* Nb2Ag (space group I4/mcm), on the lattice of Nb2Pd: HISS (remark: doubtful: the average over energy may be far from the value at the Fermi level itself, and can even change the other way) density of states within about 0.2 eV of the Fermi level 0.786 states/eV per atom
* VMo2CrO6 (space group R3), at 6 GPa: HSE12s density of states within about 0.2 eV of the Fermi level 0.317 states/eV per atom
* TiCrC2 (space group R3m, No. 160): LDA density of states within about 0.2 eV of the Fermi level 0.079 states/eV per atom
* AuCu4In (space group F-43m, No. 216): TM density of states within about 0.2 eV of the Fermi level 0.405 states/eV per atom
* BaCu2In (space group R-3m), on the lattice of BaPt2In: LDA density of states within about 0.2 eV of the Fermi level 0.600 states/eV per atom, mean Fermi velocity 5.024 10⁵ m/s
* TiZnGa2 (space group P4/mmm, No. 123): r2SCAN density of states within about 0.2 eV of the Fermi level 0.260 states/eV per atom, mean Fermi velocity 7.215 10⁵ m/s, Drude plasma energy (mean over directions) 5.320 eV, Drude plasma energy (in the basal plane) 5.235 eV, Drude plasma energy (along c) 5.485 eV, resistivity times mean free path, ρλ (mean over directions) 14.46 10⁻¹⁶ Ω m²
* WSi3C4 (space group Amm2), -1.5% biaxial strain in the (001) plane: GFN1-xTB (tight binding) density of states within about 0.2 eV of the Fermi level 0.113 states/eV per atom, energy relative to the unstrained cell 4.124 meV/atom, mean in-plane stress, positive in tension -4.154 GPa
* Hf2Ru6C (space group Fm-3m): r2SCAN density of states within about 0.2 eV of the Fermi level 0.839 states/eV per atom
* HfTa3Rh4 (space group Cm, No. 8), (001)-plane biaxial strain: +1.6%: optB86b-vdW density of states within about 0.2 eV of the Fermi level 0.822 states/eV per atom
* Pd2Ge (space group I4/mmm, No. 139): HSE06 density of states within about 0.2 eV of the Fermi level 0.241 states/eV per atom, mean Fermi velocity 11.14 10⁵ m/s
* CaNiSi3 (space group I4mm, No. 107): PBEsol density of states within about 0.2 eV of the Fermi level 0.289 states/eV per atom, shear modulus (Hill average) 56.01 GPa, Young's modulus (Hill average) 142.9 GPa, elastic constant C11 157.8 GPa, elastic constant C12 70.63 GPa, elastic constant C13 79.08 GPa
* Y4Au3Li (space group P4/mmm, No. 123), (001)-plane biaxial strain: +1.2%: PBEsol density of states within about 0.2 eV of the Fermi level 0.703 states/eV per atom, energy relative to the unstrained cell 2.609 meV/atom, mean in-plane stress, positive in tension 1.448 GPa
* Ru4RhAl5 (space group P4/m, No. 83): WC density of states within about 0.2 eV of the Fermi level 0.697 states/eV per atom
* Hf2RhCu3 (space group P4mm), at 4 GPa: vdW-DF3-opt1 density of states within about 0.2 eV of the Fermi level 0.495 states/eV per atom
* WC-type NbN (space group P-6m2), +2.4% shear strain between [11-20] and [0001]: HSE06 density of states within about 0.2 eV of the Fermi level 0.032 states/eV per atom, energy relative to the unstrained cell 4.733 meV/atom, shear stress 5.920 GPa
* Hf4NiGe (space group I422): MS-PBEl (remark: doubtful: the average over energy may be far from the value at the Fermi level itself, and can even change the other way) density of states within about 0.2 eV of the Fermi level 1.151 states/eV per atom
* ordered Sn0.375Ge0.25Si0.375 (space group P3m1, No. 156), at p = 0.5 GPa: OFR2 density of states within about 0.2 eV of the Fermi level 0.161 states/eV per atom
* Ti6Ga2C (space group P4/mmm, No. 123), -2% [001] uniaxial strain: rMS-RPBEl density of states within about 0.2 eV of the Fermi level 0.983 states/eV per atom
* Y3Cu2Al (space group P4/mmm): r2SCAN density of states within about 0.2 eV of the Fermi level 0.571 states/eV per atom, Drude plasma energy (mean over directions) 3.510 eV, Drude plasma energy (in the basal plane) 3.764 eV, Drude plasma energy (along c) 2.938 eV, resistivity times mean free path, ρλ (mean over directions) 17.64 10⁻¹⁶ Ω m², resistivity times mean free path, ρλ (in the basal plane) 15.83 10⁻¹⁶ Ω m²
* Hf2Nb2Zn (space group I4/mmm, No. 139): r2SCAN+SOC density of states within about 0.2 eV of the Fermi level 0.976 states/eV per atom
* SrLaIr (space group Cmcm, No. 63), with the lattice vectors of SrLaCo: r2SCAN density of states within about 0.2 eV of the Fermi level 0.726 states/eV per atom
* Nb2V3Ni (space group R-3m): r2SCAN+rVV10 density of states within about 0.2 eV of the Fermi level 1.135 states/eV per atom
* TiPt2Ag (space group I4/mmm): r2SCAN density of states within about 0.2 eV of the Fermi level 0.431 states/eV per atom, mean Fermi velocity 4.924 10⁵ m/s, Drude plasma energy (mean over directions) 4.561 eV, Drude plasma energy (in the basal plane) 3.953 eV, Drude plasma energy (along c) 5.583 eV, resistivity times mean free path, ρλ (mean over directions) 13.28 10⁻¹⁶ Ω m²
* TiRhAl6 (space group P4/mmm): PBEsol density of states within about 0.2 eV of the Fermi level 0.275 states/eV per atom, shear modulus (Hill average) 75.33 GPa, Young's modulus (Hill average) 188.7 GPa, elastic constant C11 205.8 GPa, elastic constant C12 78.35 GPa, elastic constant C13 95.06 GPa